Relaxed structures from a DFT study of S on P's site at the P core of the Lomer edge dislocation in GaP (F-43m)

They can include metastable forms and reference structures, such as a clean host or a free molecule. Learned potentials proposed many of the starting structures, and made any amorphous part.

The defect in the dipole's cell (Ga280P279S, charge -1), relaxed in r2SCAN:
560
Lattice="19.1433 -19.3605 -1.9294 19.1434 19.3605 1.9258 0 0 15.4207" pbc="T T T"
Ga 19.155 -17.295 -0.002
P 21.176 -15.917 -0.002
P 17.365 -15.84 -0.001
Ga 19.664 -11.761 -0.002
Ga 23.493 -11.808 -0.003
Ga 15.911 -11.67 -0.002
Ga 12.144 -11.498 -0.001
P 25.49 -10.466 -0.003
P 21.599 -10.381 -0.002
P 14.078 -10.26 -0.001
P 17.821 -10.333 -0.002
P 10.207 -10.248 -0.001
Ga 8.294 -6.41 -0.001
Ga 12.12 -6.41 -0.001
Ga 15.874 -6.307 -0.001
Ga 19.6 -6.216 -0.002
Ga 23.463 -6.203 -0.002
Ga 27.388 -6.144 -0.001
Ga 31.314 -6.144 -0.001
P 10.207 -5.158 -0.001
P 6.458 -5.021 -0.001
P 13.956 -5.021 -0.001
P 17.661 -4.838 -0.002
P 21.477 -4.824 -0.002
P 25.368 -4.772 -0.001
P 33.333 -4.772 -0.003
P 29.351 -4.69 -0.001
Ga 8.996 -1.187 -0.001
Ga 11.418 -1.187 0
Ga 5.32 -0.788 0
Ga 15.095 -0.788 -0.001
Ga 1.462 -0.708 0.001
Ga 18.954 -0.709 -0.001
Ga 22.844 -0.664 -0.001
Ga 35.86 -0.663 -0.002
Ga 26.773 -0.584 -0.004
Ga 31.929 -0.585 -0.004
P 18.78 -18.643 1.925
Ga 21.395 -14.551 1.925
Ga 17.598 -14.494 1.928
P 23.404 -13.204 1.925
P 19.551 -13.124 1.927
P 15.839 -12.992 1.927
Ga 10.207 -8.958 1.929
Ga 14.068 -8.966 1.928
Ga 17.827 -8.992 1.926
Ga 21.607 -8.991 1.926
Ga 25.486 -9.035 1.925
P 8.272 -7.701 1.927
P 12.142 -7.701 1.927
P 15.947 -7.624 1.927
P 19.694 -7.587 1.925
P 23.538 -7.61 1.925
P 27.413 -7.582 1.925
Ga 10.207 -3.878 1.927
Ga 6.575 -3.712 1.927
Ga 13.84 -3.712 1.927
Ga 17.471 -3.479 1.926
Ga 21.298 -3.447 1.925
Ga 25.244 -3.369 1.926
Ga 33.458 -3.369 1.925
Ga 29.35 -3.251 1.926
P 8.451 -2.427 1.927
P 11.963 -2.427 1.927
P 4.915 -2.127 1.927
P 15.5 -2.127 1.926
P 19.291 -2.062 1.926
P 23.156 -2.03 1.926
P 35.545 -2.029 1.924
P 27.17 -1.923 1.925
P 31.531 -1.925 1.925
Ga 7.856 1.832 1.927
Ga 12.559 1.832 1.927
Ga 3.879 2.016 1.928
Ga 16.537 2.016 1.926
Ga 20.404 2.065 1.926
Ga 24.164 2.131 1.924
Ga 34.536 2.131 1.924
Ga 27.664 2.492 1.925
Ga 31.033 2.493 1.921
P 10.207 2.981 1.927
P 5.986 3.33 1.927
P 14.429 3.329 1.927
P 18.383 3.442 1.927
P 22.192 3.522 1.926
P 25.777 3.78 1.925
P 32.922 3.78 1.924
S 29.349 4.095 1.924
Ga 8.269 7.41 1.927
Ga 12.146 7.409 1.927
Ga 16.065 7.551 1.926
Ga 19.894 7.599 1.926
Ga 23.646 7.691 1.925
Ga 27.413 7.863 1.925
P 10.207 8.872 1.927
P 14.068 8.893 1.927
P 17.958 8.979 1.926
P 21.736 9.029 1.926
P 25.479 9.101 1.925
Ga 19.957 13.145 1.926
Ga 23.684 13.054 1.925
Ga 16.095 13.157 1.927
P 18.081 14.537 1.926
P 21.897 14.523 1.926
P 14.072 -10.268 3.85
P 24.654 0.808 3.849
P 34.048 0.808 3.849
P 27.411 6.559 3.838
P 31.289 6.558 3.838
Ga 19.165 -17.298 3.854
P 21.182 -15.918 3.853
P 17.375 -15.849 3.854
Ga 19.665 -11.76 3.854
Ga 23.493 -11.808 3.853
Ga 15.912 -11.669 3.856
Ga 12.14 -11.517 3.855
P 25.491 -10.466 3.853
P 21.6 -10.379 3.854
P 10.207 -10.257 3.851
P 17.822 -10.332 3.853
Ga 8.294 -6.411 3.856
Ga 12.12 -6.411 3.855
Ga 15.874 -6.307 3.855
Ga 19.6 -6.216 3.853
Ga 23.463 -6.203 3.853
Ga 27.388 -6.145 3.851
Ga 31.314 -6.146 3.851
P 10.207 -5.159 3.855
P 6.458 -5.022 3.855
P 13.956 -5.022 3.854
P 17.661 -4.839 3.854
P 21.477 -4.824 3.853
P 25.368 -4.772 3.853
P 33.333 -4.773 3.852
P 29.351 -4.693 3.851
Ga 8.996 -1.188 3.855
Ga 11.418 -1.187 3.855
Ga 5.32 -0.788 3.855
Ga 15.095 -0.788 3.854
Ga 1.461 -0.709 3.855
Ga 18.954 -0.71 3.853
Ga 22.845 -0.664 3.852
Ga 35.858 -0.664 3.85
Ga 26.776 -0.584 3.854
Ga 31.925 -0.585 3.853
P 7.424 0.515 3.855
P 12.991 0.514 3.854
P 3.516 0.668 3.855
P 16.899 0.669 3.853
P 20.779 0.717 3.854
P 28.24 1.293 3.869
P 30.461 1.292 3.865
Ga 10.207 4.447 3.854
Ga 6.15 4.713 3.855
Ga 14.264 4.713 3.854
Ga 18.163 4.809 3.854
Ga 21.959 4.866 3.855
Ga 25.646 5.081 3.862
Ga 33.054 5.081 3.863
Ga 29.349 5.385 3.913
P 8.247 5.964 3.854
P 12.167 5.964 3.854
P 16.153 6.156 3.854
P 20.006 6.237 3.855
P 23.718 6.369 3.854
Ga 10.207 10.318 3.854
Ga 14.072 10.325 3.854
Ga 17.951 10.37 3.853
Ga 21.73 10.369 3.853
Ga 25.489 10.395 3.854
P 23.61 11.737 3.853
P 12.145 11.778 3.854
P 16.019 11.75 3.854
P 19.863 11.774 3.853
Ga 18.261 15.914 3.854
Ga 22.087 15.881 3.854
P 20.267 17.299 3.853
P 18.782 -18.644 5.781
Ga 21.396 -14.551 5.78
Ga 17.598 -14.495 5.782
P 23.405 -13.204 5.78
P 19.552 -13.125 5.781
P 15.839 -12.992 5.782
Ga 10.207 -8.966 5.782
Ga 14.065 -8.972 5.78
Ga 17.827 -8.992 5.781
Ga 21.607 -8.99 5.781
Ga 25.487 -9.033 5.78
P 8.273 -7.705 5.781
P 12.141 -7.705 5.781
P 15.945 -7.627 5.78
P 19.694 -7.586 5.781
P 23.538 -7.609 5.781
P 27.415 -7.58 5.781
Ga 10.207 -3.879 5.783
Ga 6.575 -3.713 5.783
Ga 13.839 -3.712 5.782
Ga 17.471 -3.479 5.781
Ga 21.299 -3.446 5.78
Ga 25.246 -3.367 5.78
Ga 33.455 -3.367 5.778
Ga 29.35 -3.254 5.782
P 8.451 -2.427 5.782
P 11.963 -2.427 5.782
P 4.915 -2.127 5.783
P 15.499 -2.127 5.781
P 19.291 -2.062 5.781
P 23.158 -2.03 5.78
P 35.543 -2.029 5.778
P 27.175 -1.924 5.78
P 31.526 -1.924 5.78
Ga 7.858 1.832 5.782
Ga 12.557 1.832 5.782
Ga 3.883 2.014 5.783
Ga 16.532 2.015 5.781
Ga 20.393 2.062 5.782
Ga 24.157 2.124 5.782
Ga 34.545 2.123 5.782
Ga 27.694 2.552 5.797
Ga 31.007 2.552 5.793
P 10.207 2.981 5.782
P 5.988 3.329 5.782
P 14.426 3.329 5.782
P 18.376 3.442 5.782
P 22.183 3.511 5.781
P 25.757 3.766 5.786
P 32.944 3.765 5.786
P 29.35 4.097 5.791
Ga 8.269 7.41 5.782
Ga 12.146 7.41 5.782
Ga 16.064 7.552 5.782
Ga 19.892 7.601 5.782
Ga 23.645 7.692 5.783
Ga 27.417 7.844 5.781
P 10.207 8.872 5.782
P 14.067 8.894 5.782
P 17.957 8.981 5.781
P 21.735 9.03 5.781
P 25.485 9.093 5.776
Ga 19.958 13.144 5.781
Ga 23.684 13.054 5.781
Ga 16.096 13.157 5.782
P 18.081 14.537 5.781
P 21.897 14.522 5.781
Ga 19.166 -17.297 7.708
P 21.183 -15.918 7.708
P 17.377 -15.846 7.709
Ga 19.665 -11.761 7.709
Ga 23.494 -11.808 7.708
Ga 15.912 -11.668 7.709
Ga 12.145 -11.511 7.71
P 25.491 -10.466 7.707
P 21.6 -10.38 7.708
P 10.207 -10.258 7.71
P 14.076 -10.263 7.709
P 17.823 -10.332 7.709
Ga 8.294 -6.415 7.71
Ga 12.12 -6.414 7.709
Ga 15.872 -6.31 7.709
Ga 19.6 -6.216 7.708
Ga 23.463 -6.202 7.708
Ga 27.388 -6.145 7.71
Ga 31.314 -6.146 7.71
P 10.207 -5.161 7.71
P 6.459 -5.024 7.71
P 13.955 -5.023 7.709
P 17.659 -4.841 7.708
P 21.477 -4.824 7.707
P 25.369 -4.772 7.708
P 33.333 -4.772 7.706
P 29.351 -4.693 7.712
Ga 8.996 -1.188 7.709
Ga 11.418 -1.188 7.71
Ga 5.32 -0.788 7.71
Ga 15.094 -0.788 7.709
Ga 1.462 -0.71 7.71
Ga 18.952 -0.71 7.708
Ga 22.842 -0.665 7.709
Ga 35.859 -0.665 7.707
Ga 26.781 -0.584 7.707
Ga 31.919 -0.584 7.707
P 7.424 0.515 7.71
P 12.99 0.514 7.709
P 3.517 0.668 7.711
P 16.898 0.669 7.709
P 20.776 0.717 7.709
P 24.652 0.804 7.711
P 34.05 0.803 7.71
P 28.236 1.283 7.712
P 30.465 1.283 7.709
Ga 10.207 4.447 7.709
Ga 6.151 4.713 7.71
Ga 14.264 4.713 7.709
Ga 18.162 4.809 7.709
Ga 21.96 4.866 7.709
Ga 25.653 5.089 7.713
Ga 33.047 5.088 7.712
Ga 29.35 5.355 7.718
P 8.248 5.964 7.71
P 12.167 5.963 7.709
P 16.153 6.156 7.709
P 20.005 6.236 7.708
P 23.718 6.369 7.709
P 27.418 6.565 7.708
P 31.282 6.564 7.708
Ga 10.207 10.318 7.71
Ga 14.071 10.326 7.71
Ga 17.951 10.37 7.709
Ga 21.73 10.369 7.709
Ga 25.492 10.389 7.706
P 23.613 11.734 7.707
P 12.143 11.78 7.71
P 16.019 11.75 7.709
P 19.863 11.774 7.709
Ga 18.259 15.915 7.708
Ga 22.086 15.881 7.709
P 20.267 17.299 7.709
P 18.783 -18.644 9.636
Ga 21.397 -14.551 9.636
Ga 17.598 -14.495 9.636
P 23.406 -13.203 9.635
P 19.552 -13.125 9.637
P 15.839 -12.992 9.636
Ga 10.207 -8.966 9.636
Ga 14.066 -8.972 9.639
Ga 17.827 -8.992 9.636
Ga 21.607 -8.99 9.636
Ga 25.486 -9.035 9.635
P 8.273 -7.705 9.638
P 12.141 -7.705 9.638
P 15.945 -7.627 9.638
P 19.694 -7.586 9.636
P 23.539 -7.609 9.636
P 27.413 -7.583 9.635
Ga 10.207 -3.88 9.636
Ga 6.575 -3.713 9.636
Ga 13.839 -3.713 9.636
Ga 17.47 -3.48 9.636
Ga 21.297 -3.447 9.636
Ga 25.244 -3.37 9.636
Ga 33.458 -3.371 9.634
Ga 29.351 -3.252 9.636
P 8.451 -2.428 9.637
P 11.963 -2.427 9.637
P 4.915 -2.128 9.637
P 15.499 -2.127 9.636
P 19.29 -2.063 9.636
P 23.156 -2.031 9.636
P 35.546 -2.031 9.634
P 27.168 -1.927 9.636
P 31.533 -1.928 9.636
Ga 7.858 1.832 9.637
Ga 12.557 1.832 9.637
Ga 3.884 2.015 9.638
Ga 16.531 2.015 9.636
Ga 20.392 2.063 9.637
Ga 24.153 2.127 9.636
Ga 34.547 2.127 9.635
Ga 27.695 2.551 9.637
Ga 31.004 2.552 9.633
P 10.207 2.981 9.637
P 5.989 3.33 9.637
P 14.425 3.329 9.637
P 18.375 3.443 9.637
P 22.18 3.515 9.636
P 25.756 3.766 9.636
P 32.944 3.766 9.635
P 29.349 4.102 9.636
Ga 8.269 7.41 9.637
Ga 12.146 7.409 9.637
Ga 16.064 7.552 9.636
Ga 19.893 7.6 9.636
Ga 23.645 7.692 9.636
Ga 27.412 7.85 9.636
P 10.207 8.872 9.637
P 14.067 8.893 9.637
P 17.957 8.98 9.636
P 21.735 9.029 9.636
P 25.481 9.098 9.636
Ga 19.958 13.144 9.636
Ga 23.686 13.05 9.635
Ga 16.095 13.157 9.636
P 18.081 14.537 9.636
P 21.899 14.52 9.636
Ga 19.167 -17.298 11.563
P 21.183 -15.918 11.563
P 17.376 -15.849 11.563
Ga 19.665 -11.759 11.563
Ga 23.493 -11.808 11.563
Ga 15.912 -11.669 11.562
Ga 12.14 -11.517 11.564
P 25.49 -10.466 11.563
P 21.6 -10.379 11.563
P 10.207 -10.257 11.567
P 14.072 -10.268 11.569
P 17.822 -10.331 11.564
Ga 8.294 -6.411 11.564
Ga 12.12 -6.411 11.563
Ga 15.874 -6.307 11.564
Ga 19.6 -6.216 11.564
Ga 23.463 -6.203 11.564
Ga 27.387 -6.145 11.561
Ga 31.315 -6.146 11.56
P 10.207 -5.159 11.565
P 6.458 -5.022 11.565
P 13.956 -5.021 11.564
P 17.661 -4.838 11.564
P 21.477 -4.824 11.564
P 25.368 -4.772 11.565
P 33.334 -4.773 11.563
P 29.351 -4.695 11.559
Ga 8.996 -1.188 11.564
Ga 11.418 -1.188 11.564
Ga 5.321 -0.788 11.565
Ga 15.094 -0.788 11.564
Ga 1.463 -0.71 11.565
Ga 18.952 -0.71 11.563
Ga 22.843 -0.666 11.563
Ga 35.86 -0.665 11.562
Ga 26.782 -0.583 11.564
Ga 31.919 -0.584 11.564
P 7.424 0.514 11.565
P 12.99 0.514 11.564
P 3.517 0.668 11.566
P 16.898 0.668 11.563
P 20.776 0.716 11.564
P 24.652 0.803 11.56
P 34.05 0.802 11.56
P 28.236 1.284 11.561
P 30.466 1.284 11.558
Ga 10.207 4.447 11.565
Ga 6.151 4.713 11.565
Ga 14.263 4.713 11.564
Ga 18.162 4.809 11.564
Ga 21.959 4.866 11.563
Ga 25.653 5.088 11.558
Ga 33.047 5.088 11.558
Ga 29.349 5.355 11.554
P 8.248 5.964 11.565
P 12.167 5.964 11.565
P 16.152 6.156 11.565
P 20.005 6.236 11.564
P 23.718 6.369 11.563
P 27.418 6.565 11.563
P 31.282 6.563 11.563
Ga 10.207 10.317 11.565
Ga 14.073 10.324 11.565
Ga 17.951 10.37 11.563
Ga 21.73 10.369 11.564
Ga 25.491 10.389 11.565
P 23.612 11.734 11.565
P 12.146 11.776 11.565
P 16.019 11.751 11.564
P 19.863 11.775 11.564
Ga 18.261 15.913 11.564
Ga 22.087 15.88 11.563
P 20.268 17.298 11.564
P 18.781 -18.642 13.491
Ga 21.395 -14.551 13.491
Ga 17.598 -14.494 13.489
P 23.404 -13.204 13.491
P 19.552 -13.124 13.49
P 15.839 -12.991 13.49
Ga 10.207 -8.958 13.489
Ga 14.068 -8.966 13.491
Ga 17.827 -8.992 13.491
Ga 21.607 -8.991 13.491
Ga 25.487 -9.033 13.49
P 8.272 -7.701 13.492
P 12.142 -7.701 13.492
P 15.947 -7.624 13.492
P 19.694 -7.587 13.491
P 23.538 -7.61 13.491
P 27.415 -7.58 13.491
Ga 10.207 -3.878 13.492
Ga 6.575 -3.712 13.492
Ga 13.84 -3.712 13.492
Ga 17.472 -3.479 13.492
Ga 21.299 -3.446 13.491
Ga 25.247 -3.367 13.492
Ga 33.455 -3.367 13.49
Ga 29.35 -3.253 13.488
P 8.451 -2.426 13.492
P 11.963 -2.427 13.492
P 4.915 -2.126 13.493
P 15.5 -2.127 13.492
P 19.292 -2.061 13.492
P 23.158 -2.03 13.492
P 35.544 -2.028 13.49
P 27.175 -1.924 13.49
P 31.527 -1.924 13.491
Ga 7.858 1.832 13.492
Ga 12.557 1.831 13.492
Ga 3.884 2.015 13.493
Ga 16.532 2.015 13.491
Ga 20.393 2.062 13.491
Ga 24.157 2.123 13.489
Ga 34.546 2.123 13.488
Ga 27.693 2.551 13.478
Ga 31.007 2.551 13.474
P 10.207 2.981 13.492
P 5.989 3.329 13.493
P 14.426 3.329 13.492
P 18.376 3.442 13.492
P 22.183 3.511 13.49
P 25.757 3.765 13.484
P 32.945 3.764 13.484
P 29.35 4.096 13.481
Ga 8.269 7.41 13.493
Ga 12.146 7.41 13.492
Ga 16.065 7.552 13.493
Ga 19.892 7.602 13.49
Ga 23.645 7.692 13.489
Ga 27.417 7.844 13.49
P 10.207 8.872 13.493
P 14.068 8.894 13.493
P 17.957 8.981 13.491
P 21.735 9.03 13.491
P 25.485 9.093 13.495
Ga 19.958 13.145 13.492
Ga 23.684 13.054 13.491
Ga 16.096 13.157 13.492
P 18.081 14.537 13.492
P 21.897 14.522 13.492
P 7.424 0.515 15.42
P 12.991 0.514 15.42
P 3.516 0.669 15.421
P 16.899 0.669 15.419
P 20.778 0.717 15.419
P 24.653 0.808 15.422
P 34.05 0.808 15.421
P 28.241 1.29 15.404
P 30.461 1.289 15.401
Ga 10.207 4.447 15.42
Ga 6.151 4.713 15.42
Ga 14.264 4.712 15.42
Ga 18.164 4.808 15.42
Ga 21.959 4.866 15.416
Ga 25.647 5.081 15.408
Ga 33.054 5.081 15.407
Ga 29.349 5.385 15.357
P 8.247 5.963 15.42
P 12.167 5.963 15.42
P 16.154 6.155 15.42
P 20.006 6.237 15.417
P 23.718 6.369 15.417
P 27.411 6.56 15.433
P 31.289 6.559 15.433
Ga 10.207 10.318 15.42
Ga 14.072 10.326 15.42
Ga 17.951 10.37 15.419
Ga 21.73 10.369 15.419
Ga 25.489 10.395 15.417
P 23.61 11.737 15.418
P 12.143 11.78 15.42
P 16.019 11.75 15.42
P 19.863 11.774 15.419
Ga 18.26 15.915 15.42
Ga 22.086 15.882 15.419
P 20.267 17.3 15.42
